Computed values

SrAg2SiTe3Se in P1, No. 1; PET-OMat-S (machine-learned potential); shear modulus (VRH average): 8.98 GPa; polycrystalline Young's modulus (Hill): 23.81 GPa; Voigt-Reuss-Hill Poisson ratio ν_VRH: 0.325; polycrystalline longitudinal sound velocity: 2.536 km/s; polycrystalline shear wave velocity: 1.290 km/s; Debye temperature derived from elastic moduli: 137.8 K
Hg6Zn5CdSe4Te8 in Fmm2, No. 42; PET-MAD-S 1.6 (machine-learned potential); shear modulus (VRH average): 17.38 GPa; polycrystalline Young's modulus (Hill): 46.29 GPa; frequency of the highest optical mode at Γ in the computed cell: 195.6 cm^-1; excess enthalpy over a mechanical mixture of Pmm2 Hg3Zn3Se2Te4 and Pmm2 Hg3Cd3Se2Te4: 2.850 meV/atom; Voigt-Reuss-Hill Poisson ratio ν_VRH: 0.331; polycrystalline longitudinal sound velocity: 3.181 km/s
CsCa2O6I in R3, No. 146; SevenNet-0 (machine-learned potential); shear modulus (VRH average): 28.72 GPa; polycrystalline Young's modulus (Hill): 75.37 GPa; c11: 113.9 GPa; c12: 51.13 GPa; c13: 41.08 GPa; c33: 108.6 GPa
Na2AgI2Cl in Immm, No. 71; GGA-PBEsol; shear modulus (VRH average): 9.48 GPa; polycrystalline Young's modulus (Hill): 24.95 GPa; excess enthalpy over a mechanical mixture of Immm Na2AgCl3 and Immm Na2AgI3: 0.066 meV/atom; Voigt-Reuss-Hill Poisson ratio ν_VRH: 0.316; polycrystalline longitudinal sound velocity: 2.831 km/s; polycrystalline shear wave velocity: 1.468 km/s